DFT results

Q: What does r2SCAN+D4 give for VO2F·H2O in P1?
A: The E_f is -1.98 eV/atom.

Q: What does r2SCAN+rVV10 give for Li4ZnGa2SnO8 in P43212?
A: The E_f is -2.10 eV/atom.

Task: estimate the r²SCAN result for Nb1 Pd1 in P4/mmm.
Answer: E_f -0.30 eV/atom

Task: estimate the r²SCAN result for Mg1 N3 Zr2 in P-3m1.
Answer: E_f -1.71 eV/atom

Q: What does r²SCAN give for B5 Sc3 Si1 in Cmcm?
A: The E_f is -0.73 eV/atom.

Task: estimate the r2SCAN+rVV10 result for Be6 S8 Se1 Zn3 in Imm2.
Answer: E_f -1.10 eV/atom

Q: What does r2SCAN+rVV10 give for Mo1 S8 Ta3 in Ama2?
A: The E_f is -1.13 eV/atom.

Q: What does HSE give for Au3Ta7O19 in P63/m?
A: The E_f is -2.40 eV/atom.